Ba₅Bi₃F (space group Pnma, no. 62) / r2SCAN+rVV10 / mean atomic volume 39.9 Å³ per atom
YZnSn (space group P6₃/mmc, no. 194), (101̄2) face / DFT-r2SCAN / WF 4.14 eV